First-principles data

| compound | theory | shortest bond from adsorbate C to surface Si [Å] | shortest bond from adsorbate N to surface Ni [Å] | longest C-C bond length within the adsorbate [Å] | longest C-N bond length within the adsorbate [Å] |
|---|---|---|---|---|---|
| CH$_3$CHCHN(CH$_3$)CH$_3$(ads) on the mixed Ni–Si termination of NiSi(010) (unit cell edges b < a < c) | rev-vdW-DF2 | 1.96 | 2.09 | 1.54 | 1.52 |